r2SCAN meta-GGA predicts that IrBe5 (F-43m) has a partial DOS of Ir 5d states at EF per eV and Ir atom of 0.57.
r2SCAN meta-GGA predicts that ordered Ba0.25Sr0.75Pt2 (R3m) has a partial DOS of Ba 5d states at EF per eV and Ba atom of 0.36, a partial DOS of Sr 4d states at EF per eV and Sr atom of 0.25 and a partial DOS of Pt 5d states at EF per eV and Pt atom of 0.51.
r2SCAN meta-GGA predicts that HfIrAu (I4mm) has a partial DOS of Hf 5d states at EF per eV and Hf atom of 0.42, a partial DOS of Ir 5d states at EF per eV and Ir atom of 0.61 and a partial DOS of Au 5d states at EF per eV and Au atom of 0.027.
r2SCAN meta-GGA gives Ba3In4Sn7 (C2/m) a partial DOS of Ba 5d states at EF per eV and Ba atom of 0.29, a partial DOS of In 5s states at EF per eV and In atom of 0.11, a partial DOS of In 5p states at EF per eV and In atom of 0.20, a partial DOS of Sn 5s states at EF per eV and Sn atom of 0.070 and a partial DOS of Sn 5p states at EF per eV and Sn atom of 0.32.